Computed values

formula, space group, functional, bulk modulus [GPa]
TaV2Mo5, I4/mmm, PBEsol, 252